Simulation summary

Q: What does DFT (r2SCAN) give for PtAg2 in P-3m1?
A: The formation energy per atom is -0.06 eV/atom.

Q: What does r2SCAN+rVV10 give for Ac5Mg2AlSi2N10 in P2_1/m?
A: The formation energy per atom is -1.45 eV/atom.